Simulation summary

Ta4Nb3V (space group P4/mmm, no. 123), neutral antisite niobium on the vanadium sublattice (Nb_V), 32-atom supercell; optB88-vdW; density of electronic states g(E) within roughly 0.4 eV on either side of the Fermi level 1.424 states/eV per atom
CaLa2O4 (space group Fd-3m, no. 227), nitrogen incorporated on the oxygen sublattice (N_O), sublattice concentration 1/32; hybrid DFT (HSE06) (remark: doubtful); calculated widest gap in the density of states around E_F 2.265 eV
CaPd4P2 (space group P4_2/mnm, no. 136), (001) surface plane, 9.2 Å thin film; r2SCAN+D3(BJ); surface energy σ 1.67 J/m²
ZnN6 (space group C2, no. 5), iron incorporated on the zinc sublattice (Fe_Zn), sublattice concentration 1/4; HSEsol; calculated electronic gap between occupied and empty levels 3.405 eV; total spin magnetic moment of the cell 4 μB; max. atomic spin moment m_s 3.409 μB
Ir7Cu (space group Fm-3m, no. 225), gold incorporated on the copper sublattice (Au_Cu), sublattice concentration 1/4; DFT (r2SCAN); substitution energy 1.18 eV
CeAgSi2 (space group Cmcm, no. 63), (001) surface plane, 8.3 Å thin film; DFT (PBEsol); density of electronic states g(E) within roughly 0.2 eV on either side of the Fermi level 1.941 states/eV per atom; spin polarization near E_F 60.30 %; max. atomic spin moment m_s 0.733 μB
Sb2Se2Te (space group R-3m), Ni substituting for Sb, 1 in 26; BEEF-vdW; calculated widest gap in the density of states around E_F 0.319 eV; calculated electronic gap between occupied and empty levels 0.000 eV
Y5Ge3 (space group Fmmm), neutral Ge vacancy (9-fold site), 32-atom cell; DFT (PBEsol); density of electronic states g(E) within roughly 0.4 eV on either side of the Fermi level 1.106 states/eV per atom
ordered SrMg0.5Zn0.5Bi2 (space group I-4m2, no. 119), (100) surface plane, 11.4 Å thin film; hybrid DFT (HSE06); calculated energy band gap 0.00 eV
ordered Sn0.4Ge0.6 (space group C2/m, no. 12), indium incorporated on the germanium sublattice (In_Ge) (site 2 of 3), sublattice concentration 1/18; hybrid DFT (HSE06) (remark: doubtful: it includes the strain energy of another functional's geometry); substitution energy 0.20 eV
As8Te3 (space group C2/m, no. 12), neutral arsenic vacancy (V_As) (site 4 of 4), 33-atom supercell, Te-rich conditions; rMS-RPBEl (remark: doubtful: it includes the strain energy of another functional's geometry); energy of formation 1.44 eV
CdAl4As4Se (space group R3m, no. 160), germanium incorporated on the arsenic sublattice (Ge_As) (site 1 of 4), sublattice concentration 1/16; hybrid DFT (HSE06) (remark: doubtful: it includes the strain energy of another functional's geometry); substitution energy 2.28 eV